Computed values

ωB97M-V//ωB97X-D3(BJ) run on gas-phase dissociative ionization e⁻ + PhSH → Ph + SH⁺ + 2 e⁻, parent molecule: benzenethiol (remark: not checked against measurements) finished: thermochemical threshold at 0 K = 14.13 eV
a collision-limit estimate on r²SCAN-D4//PBE0-D3(BJ) run on gas-phase reaction Ni(dmamp)2 → Ni(dmamp) + dmamp, dmamp: 1-dimethylamino-2-methyl-2-propoxo (remark: not checked against measurements; a ground state's spin is unsure; the program warned about an electronic state) finished: log10 k_∞ (s⁻¹), upper bound, 200 °C = -24.8, log10 k_∞ (s⁻¹), upper bound, 300 °C = -16.5, log10 k_∞ (s⁻¹), upper bound, 400 °C = -10.6